Computed values

According to vdW-DF, a Hf dopant on a Sc site in Al1 Ir1 Sc2 in Fm-3m (substitution level 1/16) (remark: doubtful: it includes the strain energy of another functional's geometry) has an energy of substitution of 0.3 eV. According to HSE06 hybrid DFT, Si substituting for Ga (next to 4 N) in Ga3AlN3As in Cm (5.56% Si) has an electronic density of states near the Fermi level (within about 0.4 eV) of 0.042 states/eV per atom. At the DFT-LDA level, As1 Ni5 in C2/m shows an electronic density of states near the Fermi level (within about 0.4 eV) of 1.288 states/eV per atom. At the HSE06 hybrid DFT level, Ac1 Bi1 K2 Te4 in P2/m shows a formation energy of -1.2 eV atom⁻¹.